AuTi₅N₄ in No. 166; r2SCAN; crystal elongation from the Wulff construction: 1.02; ECS flatness: 1; Wulff area fraction of the main facet family: 86 %; weighted surface energy γ̄ (Wulff shape): 1.501 J/m^2; energy of formation of a 5 nm nanocrystal: -1.497 eV/atom; equilibrium morphology sphericity: 0.84
Ta₃Nb₂Ru in No. 74; r2SCAN; crystal elongation from the Wulff construction: 1.01; ECS flatness: 1.02; weighted surface energy γ̄ (Wulff shape): 2.67 J/m^2; energy of formation of a 5 nm nanocrystal: 0.150 eV/atom; equilibrium morphology sphericity: 0.94
ScTiO in No. 129; r2SCAN; crystal elongation from the Wulff construction: 1; ECS flatness: 1.17; Wulff area fraction of the main facet family: 46 %; weighted surface energy γ̄ (Wulff shape): 1.378 J/m^2; energy of formation of a 5 nm nanocrystal: -1.956 eV/atom
NiTa2O6 in P42/mnm; r2SCAN; crystal elongation from the Wulff construction: 1.3; ECS flatness: 1; Wulff area fraction of the main facet family: 42 %; weighted surface energy γ̄ (Wulff shape): 1.30 J/m^2; energy of formation of a 5 nm nanocrystal: -2.577 eV/atom; equilibrium morphology sphericity: 0.93
GdNiAl₄ in No. 63; r2SCAN; crystal elongation from the Wulff construction: 1.01; ECS flatness: 1.003; Wulff area fraction of the main facet family: 36 %; weighted surface energy γ̄ (Wulff shape): 1.50 J/m^2; energy of formation of a 5 nm nanocrystal: -0.368 eV/atom; equilibrium morphology sphericity: 0.96
Nb₆Si₅ in No. 72; r2SCAN; crystal elongation from the Wulff construction: 1.04; ECS flatness: 1.08; Wulff area fraction of the main facet family: 19.2 %; weighted surface energy γ̄ (Wulff shape): 2.13 J/m^2; energy of formation of a 5 nm nanocrystal: -0.372 eV/atom; equilibrium morphology sphericity: 0.97
Zr₁₅N₁₆ in No. 2; r2SCAN; crystal elongation from the Wulff construction: 1.01; ECS flatness: 1.02; Wulff area fraction of the main facet family: 33.6 %; weighted surface energy γ̄ (Wulff shape): 1.54 J/m^2; energy of formation of a 5 nm nanocrystal: -1.736 eV/atom; equilibrium morphology sphericity: 0.81
ordered Hf₀.₇₅Ti₀.₂₅O₂ in No. 121; r2SCAN; crystal elongation from the Wulff construction: 1; ECS flatness: 1.16; Wulff area fraction of the main facet family: 34 %; weighted surface energy γ̄ (Wulff shape): 1.506 J/m^2; energy of formation of a 5 nm nanocrystal: -3.520 eV/atom; equilibrium morphology sphericity: 0.96